Q: What does PBEsol (partly with r²SCAN force constants) + T-matrix and Boltzmann transport give for O substituting for Ge (O_Ge) in zinc-blende GeSi (ordered structural model, 1×10²⁰ neutral defects per cm³, oxygen displaced from the lattice site on relaxation, like an interstitial with an adjacent vacancy) (remark: the same calculation in r2SCAN missed its lab check; from a small supercell, whose images affect the defect strongly; the real, disordered material conducts heat much less well; sensitive to a small gap between the defect's levels)?
A: The mean inverse phonon lifetime at 0.5 THz from the defect mass difference alone is 0.0071 ns⁻¹, the mean inverse phonon lifetime at 1 THz from the defect mass difference alone is 0.11 ns⁻¹, the mean inverse phonon lifetime at 1.5 THz from the defect mass difference alone is 0.60 ns⁻¹, the mean inverse phonon lifetime at 2 THz from the defect mass difference alone is 2.3 ns⁻¹, the mean inverse phonon lifetime at 3 THz from the defect mass difference alone is 24 ns⁻¹ and the mean inverse phonon lifetime at 4 THz from the defect mass difference alone is 58 ns⁻¹.

Q: What does HSE06 give for Re on Mo's site in free-standing monolayer MoS2 (2H) under 2% biaxial tension (remark: depends on the cell's size; such values missed their lab check)?
A: The transition level ε(+/0) measured from the VBM is 1.17 eV, the transition level ε(+/0) measured down from the CBM is 0.58 eV and the ε(+1/0) vs. vacuum is -5.11 eV.

Q: What does CCSD(T)//ωB97X-D3(BJ) give for the Zn(SH) + H⁺ + 2e⁻ channel in the electron ionization of gas-phase ZnH(SH) (remark: not checked against measurements)?
A: The thermochemical threshold E_th(0 K) is 16.97 eV.

Task: estimate the r²SCAN+rVV10 result for AlCl3 adsorbed on 4H-SiC(0001), with one OH on each top Si atom (coverage 1.02 per nm², intact) (remark: an idealized termination).
Answer: shortest bond from adsorbate Al to surface O 2.04 angstrom, smallest H-acceptor separation among surface-donated O-H···Cl hydrogen bonds 2.01 angstrom and largest adsorption-induced change in Al-Cl bond length 0.164 angstrom

Task: estimate the r²SCAN+rVV10 result for a slab model of the orthorhombic Pca21 HfO2 (011) surface (free-standing, 10 cation layers) (polar axis along c, clean surfaces) (remark: not checked against measurements).
Answer: energy of the uncleaved crystal above the bulk monoclinic phase (space group P21/c) 44.8 meV per cation

Task: estimate the HSE06 on r²SCAN geometries result for the (111) ISF in indium monophosphide in F-43m, No. 216 (stretched by 3% perpendicular to the plane, with the work term for that constant stress included, periodic images 49 Å apart) (remark: not checked against measurements).
Answer: computed band gap of the perfect crystal 1.087 eV

Q: What does ωB97M-V//ωB97X-D3(BJ) give for gaseous RhHF2 (name: difluorohydridorhodium) (remark: the singlet is spin-contaminated, so the true gap is probably about twice this)?
A: The singlet energy relative to the triplet (without ZPE) is 0.33 eV.

Task: estimate the r2SCAN result for polar orthorhombic (Pca21) ZrO2 with Sc on 12.5% of the cation sites and Nb on 12.5% of the cation sites (at zero stress, single quasirandom Zr24Sc4Nb4O64 supercell without domain walls, tensor axes: 1 long axis, 3 along P (P = 0 in fluorite)) (remark: not checked against measurements).
Answer: piezoelectric charge constant d33 -1.9 pm/V, piezoelectric charge constant d31 -7.4 pm/V, piezoelectric charge constant d32 -3.2 pm/V, piezoelectric charge constant d15 -6.0 pm/V, piezoelectric charge constant d24 9.2 pm/V and substrate-clamped piezoelectric response d33,f along c -4.48 pm/V